Computed values

a-Al2O3 (7.2 OH/nm²), reaction O-[C4H12NSi]* + Mo(NMe2)4 → O-Mo(NMe2)3* + [C4H12NSi]NMe2 (Mo(NMe2)4 = tetrakis(dimethylamido)molybdenum) at a full inhibitor layer of bis(dimethylamino)dimethylsilane (bound by SiMe2(NMe2)2 + H* → SiC4H12N* + C2H7N; 1.8 per nm²), 1.11 nm² cell, gas at 10 Pa; transition-state theory on HSE06-D3(BJ)//r²SCAN+rVV10 (remark: not checked against measurements; an unconfirmed saddle; its electronic state is in doubt; one patch of a glass that a learned potential made; the slab has a lower form; with estimated vibrations); log10 of the net turnover frequency in s⁻¹ at 150 °C, neglecting competing reactions -32.1; log10 of the net turnover frequency in s⁻¹ at 250 °C, neglecting competing reactions -27.0; log10 of the net turnover frequency in s⁻¹ at 350 °C, neglecting competing reactions -23.5
non-crystalline Si3N4 with 4.3 surface NH2 and 4.3 surface NH per square nanometer, reaction RuCpEt(CO)2 → RuC9H10O2* (in which the surface's Si-N bond parts; RuCpEt(CO)2 = dicarbonyl(cyclopentadienyl)(ethyl)ruthenium), 1.16 nm² cell, gas at 10 Pa; transition-state theory on HSE06-D3(BJ)//r²SCAN+rVV10 (remark: r2SCAN+rVV10 missed its lab check on sticking probabilities; its edge-sharing tetrahedra may be unusually reactive; one patch of a glass that a learned potential made; the product can fall back, so it assumes a further step that takes 1 s; the slab has a lower form); log10 of the net turnover frequency in s⁻¹ at 150 °C, neglecting competing reactions -6.7; log10 of the net turnover frequency in s⁻¹ at 250 °C, neglecting competing reactions -6.9; log10 of the net turnover frequency in s⁻¹ at 350 °C, neglecting competing reactions -8.2; log10 of the net turnover frequency in s⁻¹ at 450 °C, neglecting competing reactions -9.2
a-SiO2 (4.1 OH/nm²), reaction MoOF4 → MoOF3* + F* at a full inhibitor layer of acetic acid (bound by AcOH + OH* → C2H3O2* + H2O; 3.4 per nm²), 1.45 nm² cell, gas at 10 Pa; transition-state theory on ωB97M-V//r²SCAN+rVV10 (remark: not checked against measurements; one patch of a glass that a learned potential made; the product can fall back, so it assumes a further step that takes 1 s; the slab has a lower form; with estimated vibrations); log10 of the net turnover frequency in s⁻¹ at 250 °C, neglecting competing reactions -17.7; log10 of the net turnover frequency in s⁻¹ at 400 °C, neglecting competing reactions -16.8; log10 of the net turnover frequency in s⁻¹ at 550 °C, neglecting competing reactions -16.3
clean W(110), reaction Mo(CO)6 → Mo(CO)6* (between the inhibitors) at a full inhibitor layer of isopropanol (bound by iPrOH → C3H7O* + ½ H2; 4.0 per nm²), 1.48 nm² cell, gas at 10 Pa; transition-state theory on rev-vdW-DF2//r²SCAN+rVV10 (remark: not checked against measurements; from a constrained structure, not a true saddle; the inhibitors move aside, over an unknown barrier; the top may be a constrained point on the way into the layer; with estimated vibrations); log10 of the net turnover frequency in s⁻¹ at 150 °C, neglecting competing reactions -15.5; log10 of the net turnover frequency in s⁻¹ at 250 °C, neglecting competing reactions -13.0; log10 of the net turnover frequency in s⁻¹ at 350 °C, neglecting competing reactions -11.2
clean Ru(0001), reaction Ru(tmm)(CO)3 → C7H5O3Ru* + H* (by C-H scission; Ru(tmm)(CO)3 = tricarbonyl(trimethylenemethane)ruthenium) at a full inhibitor layer of N,N-dimethylaniline (bound by PhNMe2 → C8H10N* + ½ H2; 1.9 per nm²), 1.57 nm² cell, gas at 10 Pa; transition-state theory on r²SCAN+rVV10 (remark: not checked against measurements; assumes that the H is carried off; the inhibitors move aside, over an unknown barrier; with estimated vibrations); log10 of the net turnover frequency in s⁻¹ at 150 °C, neglecting competing reactions -13.9; log10 of the net turnover frequency in s⁻¹ at 250 °C, neglecting competing reactions -11.5; log10 of the net turnover frequency in s⁻¹ at 350 °C, neglecting competing reactions -9.8
amorphous HfO2 with 6.7 OH per nm², reaction O-H* + Hf(OtBu)4 → O-Hf(OtBu)3* + tBuOH (Hf(OtBu)4 = tetrakis(tert-butoxo)hafnium) at a full inhibitor layer of ethanol (bound by EtOH + OH* → C2H5O* + H2O; 5.9 per nm²), 1.19 nm² cell, gas at 10 Pa; transition-state theory on optB88-vdW//r²SCAN+rVV10 (remark: not checked against measurements; a lower path may exist; crowded by its periodic images; from a constrained structure, not a true saddle; one patch of a glass that a learned potential made; the final products' energy is unknown; with estimated vibrations); log10 of the net turnover frequency in s⁻¹ at 150 °C, neglecting competing reactions -60.4; log10 of the net turnover frequency in s⁻¹ at 250 °C, neglecting competing reactions -50.4; log10 of the net turnover frequency in s⁻¹ at 350 °C, neglecting competing reactions -43.6